DFT results

## SrNb8O14 (No. 55), temperature: 600, bands: hse06, carriers: electrons, doping: 19
strained cells' levels (r²SCAN, without spin-orbit coupling) results
electron DP constant: 1.4 eV

## CaCd2Se3 (No. 44)
strained cells' levels (r²SCAN, without spin-orbit coupling) results
electron DP constant: 2.7 eV

## NaAlSe2 (No. 140)
strained cells' levels (r²SCAN, without spin-orbit coupling) results
electron DP constant: 3.9 eV

## CdZnSeS (No. 160)
strained cells' levels (r²SCAN, without spin-orbit coupling) results
electron DP constant: 4.5 eV

## Ba3ThSe7 (No. 44)
strained cells' levels (r²SCAN, without spin-orbit coupling) results
electron DP constant: 3.9 eV

## Cu2ZnSiTe2S2 (No. 5)
strained cells' levels (r²SCAN, without spin-orbit coupling) results
electron DP constant: 5.6 eV

## RbZn(SO4)Cl (No. 14)
strained cells' levels (r²SCAN, without spin-orbit coupling) results
electron DP constant: 1.7 eV

## Ag2Ga2Te3S (No. 5)
strained cells' levels (r²SCAN, without spin-orbit coupling) results
electron DP constant: 6.2 eV